Calculations on a neutral Be vacancy defect (12-fold site) in Be-Nb compound Be$_{12}$Nb in I4/mmm (Nb-rich case, periodic cell with 52 atoms) with vdW-DF3-opt2 (remark: doubtful: it includes the strain energy of another functional's geometry) yield an E$_{f}$ of 1.44 eV.
With MACE-MPA-0 (machine-learned potential), we obtain for a neutral Ni-on-Co antisite (site 2 of 3) in Co5Pt6Ni in Immm (36-atom cell, from the pure elements) an E$_{f}$ of 0.02 eV.